DFT results

## Zr₅SiSb₂ (I4/mcm)
r2SCAN meta-GGA results
absorptive part of the interband relative permittivity at 0.5 eV: 63
absorptive part of the interband relative permittivity at 0.75 eV: 49
absorptive part of the interband relative permittivity at 1 eV: 36
absorptive part of the interband relative permittivity at 1.25 eV: 28
absorptive part of the interband relative permittivity at 1.5 eV: 18
absorptive part of the interband relative permittivity at 2 eV: 16

## Pb₂P₂Se₆ (P2₁/c)
r2SCAN+rVV10 results
CBM effective mass: 0.58 mₑ

## C₂H₆AuO₂PS₂ (P1̄)
r2SCAN+rVV10 results
splitting of the top two valence bands: 0.27 eV

## Ir₆NbMg₅ (Immm)
r2SCAN meta-GGA results
absorptive part of the interband relative permittivity at 0.5 eV: 68
absorptive part of the interband relative permittivity at 0.75 eV: 47
absorptive part of the interband relative permittivity at 1 eV: 22
absorptive part of the interband relative permittivity at 1.25 eV: 16
absorptive part of the interband relative permittivity at 1.5 eV: 18
absorptive part of the interband relative permittivity at 2 eV: 21

## Zn₂Pd₂Mg (P4/mbm)
r2SCAN meta-GGA results
volume per atom: 15.4 Å3/atom

## RuFr₄O₄ (I4/m)
r2SCAN+rVV10 results
electron DOS mass mde: 12 mₑ
Nc at 300 K: 1e+21 per cm³
gap to the next-higher conduction band in the same spin channel: 0.67 eV
hole mass: 14 mₑ
mh* (DOS): 12 mₑ
effective valence band density of states (300 K): 1.1e+21 per cm³

## Zn₂Pd₃Ca (P6/mmm)
r2SCAN meta-GGA results
ε′(633 nm): -5.4
ε2 at 633 nm: 19

## SnY₃N (Cmcm)
r2SCAN meta-GGA results
electronic DOS at the Fermi energy: 0.55 per eV per atom

## MgCoGe2 (Cmcm)
r2SCAN meta-GGA results
remark: metallic, and in good metals electrons carry most of the heat
B/G ratio: 1.73
longitudinal speed of sound: 5.44 km s⁻¹
speed of sound (transverse waves): 3.11 km s⁻¹
average speed of sound: 3.45 km s⁻¹
T_Debye: 416 K
κL,min: 1.1 W m-1 K-1

## AgPt₆Pd₅ (Immm)
r2SCAN meta-GGA results
Fermi-level DOS projected onto Pd 4d orbitals (per eV per Pd atom): 1.49
Fermi-level DOS projected onto Pt 5d orbitals (per eV per Pt atom): 1.71
Fermi-level DOS projected onto Ag 4d orbitals (per eV per Ag atom): 0.21

## ordered LaMg₀.₂₅Zn₀.₇₅ (Pmmm)
r2SCAN meta-GGA results
absorptive part of the interband relative permittivity at 0.5 eV: 34
absorptive part of the interband relative permittivity at 0.75 eV: 26
absorptive part of the interband relative permittivity at 1 eV: 32
absorptive part of the interband relative permittivity at 1.25 eV: 35
absorptive part of the interband relative permittivity at 1.5 eV: 30
absorptive part of the interband relative permittivity at 2 eV: 22

## EuKRb₂F₆ (P2₁/c)
r2SCAN meta-GGA results
electric field gradient Vzz at Rb: -2.82 ×10²¹ V/m²
EFG asymmetry parameter η at the Rb site: 0.70
abs(CQ) for Rb: 9.10 MHz
highest ν_NQR(Rb): 4.91 MHz
electric field gradient Vzz at K: -0.64 ×10²¹ V/m²
EFG asymmetry parameter η at the K site: 0.36